First-principles data

a single Ni adatom on Zn(0001)
functional: PBEsol
remark: the same calculation in r2SCAN+rVV10 missed its lab check on barriers; the adatom is partly embedded, or the surface buckles under it
activation energy for adatom hopping along the easiest direction: 0.009 eV
E$_{a}$ for exchange with a surface atom: 0.504 eV

adsorbed Zn monomer on ML 1T-PtS$_{2}$
functional: PBEsol
remark: the same calculation in r2SCAN+rVV10 missed its lab check on barriers
activation energy for adatom hopping along the easiest direction: 0.182 eV

a single W adatom on Cu(111) with Mg in a quarter of its top layer
functional: r2SCAN+rVV10
remark: not checked against measurements; functionals disagree on its spin; the added element's arrangement is assumed
activation energy for adatom hopping along the easiest direction: 0.871 eV
E$_{a}$ for exchange with a surface atom: 0.838 eV

single Na adatom on the Pd(100) surface
functional: r2SCAN+rVV10
remark: this method missed its lab check on barriers; the slab's magnetism may be an artefact
activation energy for adatom hopping along the easiest direction: 0.147 eV

a single Bi adatom on bare TaC(100)
functional: RPBE
remark: the same calculation in r2SCAN+rVV10 missed its lab check on barriers
activation energy for adatom hopping along the easiest direction: 0.742 eV

single Cu adatom on monolayer h-BN under 3% of biaxial tension
functional: PBEsol
remark: the same calculation in r2SCAN+rVV10 missed its lab check on barriers
activation energy for adatom hopping along the easiest direction: 0.127 eV

single In adatom on the Mo(100) surface
functional: r2SCAN+rVV10
remark: this method missed its lab check on barriers; the slab's magnetism may be an artefact
activation energy for adatom hopping along the easiest direction: 0.812 eV
E$_{a}$ for exchange with a surface atom: 1.343 eV

a single Au adatom on hydroxylated α-Al2O3(0001), with 15.3 bridging OH per nm²
functional: r2SCAN+rVV10
remark: this method missed its lab check on barriers
activation energy for adatom hopping along the easiest direction: 0.440 eV
adatom migration barrier for hopping in the second most favourable direction: 0.643 eV